simple cubic Si, +2% (111) biaxial strain, out-of-plane dimension fixed
functional: DFT-PBEsol
density of states within about 0.2 eV of the Fermi level: 0.448 states/eV per atom
mean Fermi velocity: 12.90 10⁵ m/s
energy relative to the unstrained cell: 9.214 meV/atom
mean in-plane stress, positive in tension: 4.429 GPa

In3P2As [P3m1], -0.75% biaxial strain in the (0001) plane
functional: DFT (LDA)
lowest optical phonon at the zone centre (negative if imaginary): 41.80 cm⁻¹